{"compound": "Ag4SiGeS2Te4", "space_group": "Cm", "system": "2 + 2 superlattice", "method": "PET-OMat-S (machine-learned potential)", "atomic volume [Å3/atom]": 28.1}
{"compound": "Al₃Co₂Mo", "space_group": "P4/mmm", "method": "SevenNet-l3i5 (machine-learned potential)", "atomic volume [Å3/atom]": 12.8}